Simulation summary

According to phonons at Γ and the response to a field (r²SCAN+rVV10), orthorhombic ZnCu2SiTe2Se2 (No. 42) has a static relative permittivity supplied to AMSET of 12.1 and an effective POP energy of 26 meV.
At the phonons at Γ and the response to a field (r²SCAN+rVV10) level, monoclinic Al2Te2Se (No. 9) (temperature: 600, carriers: electrons, doping: 19) shows a static relative permittivity supplied to AMSET of 9.1 and an effective POP energy of 28 meV.
At the phonons at Γ and the response to a field (r²SCAN) level, rhombohedral GaMg2SbO6 (No. 146) shows a static relative permittivity supplied to AMSET of 11.4 and an effective POP energy of 77 meV.
According to phonons at Γ and the response to a field (r²SCAN+rVV10), orthorhombic ordered GeSe0.5S0.5 (No. 26) has a static relative permittivity supplied to AMSET of 19.4 and an effective POP energy of 28 meV.
According to phonons at Γ and the response to a field (r²SCAN), orthorhombic SnMgAsP (No. 24) has a static relative permittivity supplied to AMSET of 11.4 and an effective POP energy of 37 meV.
According to phonons at Γ and the response to a field (r²SCAN+rVV10), Li2InAlSe4 (I-4) has a static relative permittivity supplied to AMSET of 7.6 and an effective POP energy of 34 meV.
At the phonons at Γ and the response to a field (r²SCAN+rVV10) level, orthorhombic tetraindium triselenide (In4Se3) (No. 58) shows a static relative permittivity supplied to AMSET of 27.3 and an effective POP energy of 15 meV.
At the phonons at Γ and the response to a field (r²SCAN) level, tetragonal copper cadmium gallium telluride (CuCd2GaTe4) (No. 121) shows a static relative permittivity supplied to AMSET of 12.3 and an effective POP energy of 20 meV.
According to phonons at Γ and the response to a field (r²SCAN), tetragonal scandium indium sulfide (ScIn3S6) (No. 141) (temperature: 900, bands: hse06, carriers: holes, doping: 19) has a static relative permittivity supplied to AMSET of 13.2 and an effective POP energy of 37 meV.
According to phonons at Γ and the response to a field (r²SCAN+rVV10), monoclinic InTeS (No. 4) (temperature: 900, bands: hse06, carriers: electrons, doping: 19) has a static relative permittivity supplied to AMSET of 11.8 and an effective POP energy of 14 meV.
According to phonons at Γ and the response to a field (r²SCAN+rVV10), tetragonal ordered Cd0.5Zn0.5Te (No. 122) has a static relative permittivity supplied to AMSET of 10.5 and an effective POP energy of 22 meV.
According to phonons at Γ and the response to a field (r²SCAN), Cu2ZnSiS4 (Pmn21) has a static relative permittivity supplied to AMSET of 8.8 and an effective POP energy of 38 meV.
At the phonons at Γ and the response to a field (r²SCAN+rVV10) level, tetragonal Ga4GeSb2Te (No. 82) (temperature: 900, bands: hse06, carriers: electrons, doping: 19) shows a static relative permittivity supplied to AMSET of 16.2 and an effective POP energy of 25 meV.
According to phonons at Γ and the response to a field (r²SCAN), monoclinic In5P3S3 (No. 8) (temperature: 900, bands: hse06, carriers: electrons, doping: 19) has a static relative permittivity supplied to AMSET of 10.9 and an effective POP energy of 32 meV.
According to phonons at Γ and the response to a field (r²SCAN+rVV10), tetragonal silver zinc indium telluride (AgZn2InTe4) (No. 121) has a static relative permittivity supplied to AMSET of 11.2 and an effective POP energy of 22 meV.
According to phonons at Γ and the response to a field (r²SCAN+rVV10), hexagonal rubidium yttrium telluride (RbYTe2) (No. 194) has a static relative permittivity supplied to AMSET of 11.1 and an effective POP energy of 21 meV.